Computed values

film of Er on ZnS(110) by r²SCAN => interface energy E$_{int}$ -4.53 J/m2
film of Ba on BP(001) by r²SCAN => interface energy E$_{int}$ -1.32 J/m2
Cu–V bimetal interface by r²SCAN => interfacial energy γ 0.600 J/m2, ideal work of adhesion 3.61 J/m2
film of Hf$_3$Si$_2$ on GaP(100) by r²SCAN => interface energy E$_{int}$ 0.413 J/m2
film of Ga on CdSe(10$\bar{1}$0) by r²SCAN => interface energy E$_{int}$ 0.254 J/m2
film of Lu on GaP(110) by r²SCAN => interface energy E$_{int}$ -2.74 J/m2
film of Ti$_5$Si$_3$ on In$_2$AsP(110) by r²SCAN => interface energy E$_{int}$ 0.298 J/m2
Pt2Si on Si(110) by r²SCAN => interface energy E$_{int}$ 0.602 J/m2